compound & functional & signed vertical distance of Ir above the clean slab's top atoms [Å] & off-centre displacement of the iridium atom [Å] & nearest Ir–Rh separation [Å] & Ir Bader charge [e] & maximum displacement of the host atoms [Å] \\
\hline
Ir in place of one Rh atom 4.3 Å below the Rh(111) surface & rev-vdW-DF2 & -4.33 & 0.00 & 2.68 & -0.12 & 0.01 \\